Calculated properties

α-cristobalite SiO2(101) with 4.9 single silanols per nm², band of the antisymmetric C-H stretch of CH3 bonded to In (4 modes per cell) at the reacting site after the step O-H* + InMe3 → O-InMe2* + CH4, 1.6 nm² cell; rev-vdW-DF2 (remark: such values missed their lab check in r2SCAN+rVV10; the product may have lower forms); harmonic wavenumber (intensity-weighted mean) 3056 cm-1
hydrolytic cleavage of the Si–H bond in SiH$_{3}$-H in liquid water, 3 additional explicit water molecules, pure water, direct pathway without an adduct; DLPNO-CCSD(T)/CBS//B3LYP-D4 plus ωB97M-V/SMD solvation (remark: this method missed its lab check); Gibbs energy barrier at 25 °C (largest rise from the reactants or any minimum reached first) 144.6 kJ/mol; log10 of the Eyring rate per bond in s⁻¹ (25 °C, in pure water) -12.5